Computed values

We ran DFT-r2SCAN on Y2ZnGa3 (space group P3m1) and found that its unscreened Drude ħω_p is 4.19 eV, its unscreened plasma energy (minimum over polarisation directions) is 4.13 eV, its lowest plasmon energy is 14.07 eV, its solar absorptance of an opaque sample is 45 %, its fraction of daylight transmitted by a 10-nm-thick film is 23 % and its width of the energy range where the principal components of Re ε differ in sign is 0.00 eV.